Computed values

## alpha-Al2O3, nearest-neighbor Hf_Al–V_O pair, charge -3, atom: O with 2 Al at 1.74 to 1.80 Å and 1 Hf at 2.17 Å, 2.2 Å from the defect
HSE06 ΔSCF on r2SCAN geometries results
remark: such values missed their lab check
O 1s core-level shift relative to the perfect crystal: -2.45 eV

## a-SiO2-coated a-InGaZnO4, added O atom (bonded to 1 O at 1.45 Å, 1 Ga at 1.87 Å and 1 Zn at 2.00 Å; 1.7 Å into the amorphous InGaZnO4 from the interface) at interstitial O (charge 0; 1.7 Å into the amorphous InGaZnO4 from the interface) in a stack
HSE06 ΔSCF results
remark: atoms' shifts narrowly missed their lab check; one small model of the interface
ΔEB(O 1s) referenced to the average line position inside the a-InGaZnO4 layer without the defect: 2.16 eV